First-principles data

* GaSe, doped with 10^17.6 cm⁻³ Zn, grown at 900 °C with anion share 0.9: our DFT code (r2SCAN) base-10 logarithm of the hole concentration per cm³ 17.01, supersaturation expressed as a chemical potential difference -0.368 eV
* BAs grown in a hydrogen ambient (10^−1 bar, 1600 °C, anion share 1) with Si at a doping level of 10^19 cm⁻³ and given a post-growth anneal at 1000 °C: VASP (PBEsol) base-10 logarithm of the hole concentration per cm³ 19.01, acceptor ionization energy 0.0444 eV, log10(compensating charge concentration [cm^-3]) 16.12, base-10 logarithm of the equilibrium solubility in cm⁻³ 20.52, supersaturation expressed as a chemical potential difference -0.754 eV
* Cu2O with N impurities at 10^15 cm⁻³, grown at 600 °C under conditions corresponding to 1 on a scale from anion-poor (0) to anion-rich (1): our DFT code (r2SCAN) base-10 logarithm of the hole concentration per cm³ 19.14, log10(compensating charge concentration [cm^-3]) 13.69, supersaturation expressed as a chemical potential difference -0.0526 eV
* B-doped diamond (C) with N_B = 10^19.65 cm⁻³ and T_growth = 1700 °C: VASP (PBEsol with hybrid band edges) base-10 logarithm of the hole concentration per cm³ 17.56, supersaturation expressed as a chemical potential difference -0.0774 eV